Simulation summary

reaction CpH* → (Cp)* + H* on Si-terminated TiSi(210) (axes b < c < a) / RPBE//rev-vdW-DF2 (remark: the saddle is mainly another motion than the bond's breaking) / saddle-point energy with respect to the gaseous reactant: 0.45 eV
CH$_{3}$N(CH$_{2}$)NH$_{2}$ on Ru(0001) / rev-vdW-DF2 / shortest C–Ru bond length between adsorbate and surface: 2.14 Å / shortest N–Ru bond length between adsorbate and surface: 2.18 Å / longest C–N bond in the adsorbed species: 1.49 Å / adsorbate N–N bond length: 1.46 Å
α-quartz SiO2(10-10) with 7.6 vicinal silanols per nm², reaction O-H* + SiMe3(NMe2) → O-SiMe3* + HNMe2 (first ligand exchange), 1.31 nm² cell / RPBE//r²SCAN+rVV10 (remark: r2SCAN+rVV10 missed its lab check on barriers; a barrierless path may exist; a higher saddle may lie on the way; a lower path may exist; other bonds change too; the saddle covers only a later part of the step) / reverse barrier from the adsorbed products: 1.92 eV / energetic span δE, max(E$_{j}$ − E$_{i}$) with state j after state i, desorption included: 1.43 eV
the aqueous cleavage of the Si-O bond of Si(OSiH3)2(OH)-OSiH3 (a cluster model of SiO2) by OH⁻, 3 further explicit waters, etchant at 1 mol/L, associative path / PBE0-D3(BJ)/SMD//B3LYP-D4 (remark: this method missed its lab check) / complexation free energy at 25 °C (reactant complex minus separated reactants): -23.9 kJ mol⁻¹ / Gibbs energy change at 25 °C on going from the separated reactants to transition state 1 (Si-O formation accompanied by 2 H transfers): 51.6 kJ mol⁻¹ / ΔG of the adduct intermediate with respect to the separate reactants at 25 °C: 5.5 kJ mol⁻¹ / G$_{rel}$(TS2) at 25 °C (Si–O bond rupture, isolated reactants = 0): 33.3 kJ mol⁻¹ / ΔG(separated reactants → product complex) at 25 °C: -17.1 kJ mol⁻¹
cubic AlSb, N in an interstitial position / r²SCAN+rVV10 / d$_{NN}$(N–Al) at q = 0: 1.80 Å / d$_{NN}$(N–Al) at q = -1: 1.78 Å / d$_{NN}$(N–Al) at q = -3: 1.91 Å
Nb(cyclo[CCHCHCHCH])Cp adsorbed on Si-terminated NbSi2(10-12) / RPBE//rev-vdW-DF2 (remark: the same calculation in rev-vdW-DF2 missed its lab check) / formation energy with Nb(s), CH$_{4}$(g) and H$_{2}$(g) as reference states: 11.83 eV
reaction CO2* → CO* + O* on Al/Ni-terminated NiAl(110) precovered with 8.5 CO per nm², 0.94 nm² cell / r²SCAN+rVV10//rev-vdW-DF2 (remark: the same calculation in rev-vdW-DF2 missed its lab check on clean surfaces' barriers; the surface itself rearranges; it binds differently on the clean surface) / TS energy shift, covered minus clean surface, gas-referenced: 0.81 eV
gas-phase reaction Te(iBu)2 → Te(iBu) + iBu / ωB97M(2)//PBE0-D3(BJ) / bond-breaking enthalpy at 298 K: 227.1 kJ mol⁻¹